α-gallium mononitride, Pt interstitial, charge +1, spin 1/2, about C1 symmetry, nucleus: Ga with 4 N at 1.90 to 1.95 Å, 3.63 Å from the atom with the most spin / r2SCAN on HSE06 geometries / ⁶⁹Ga quadrupolar coupling constant C_Q: -7.88 MHz / ∫(ρ↑ − ρ↓) dV over the atom's Voronoi cell: 0.002 electrons